Simulation summary

Ca<sub>2</sub>HfZrSb<sub>3</sub>P (space group #6) was studied in LAK (remark: doubtful: it includes the strain energy of another functional's geometry), where its formation energy per atom equals -0.88 eV/atom.
Within r2SCAN, MgCd<sub>3</sub>S<sub>2</sub>Te<sub>2</sub> (space group #6) is found to have a formation energy per atom of -0.81 eV/atom.
Within MS-PBEl, MnSeF (space group P3m1) (remark: doubtful: it includes the strain energy of another functional's geometry) is found to have a formation energy per atom of -1.28 eV/atom.
Within r2SCAN, NiSn<sub>2</sub> (space group #58) is found to have a formation energy per atom of -0.07 eV/atom.
La<sub>4</sub>NiAl<sub>3</sub> (space group #25) was studied in PBEsol, where its formation energy per atom equals -0.29 eV/atom.
Within rev-vdW-DF2, Ti<sub>2</sub>Mo<sub>2</sub>Ru (space group #139) (remark: doubtful: it includes the strain energy of another functional's geometry) is found to have a formation energy per atom of -0.43 eV/atom.
BeZn3S2Se2 (space group Cmm2) was studied in AM05 (remark: doubtful: it includes the strain energy of another functional's geometry), where its formation energy per atom equals -0.73 eV/atom.
LaFe<sub>2</sub>Ga<sub>2</sub> (space group #139) was studied in optPBE-vdW, where its formation energy per atom equals -0.26 eV/atom.